First-principles data

R-3m SrCN2(11-20) on I-42d CuInSe2(101), fit 2 by r2SCAN+rVV10 -> ideal work of separation 1.05 J m-2, closest atomic contact across the interface 2.17 Å, interface dipole potential -2.10 eV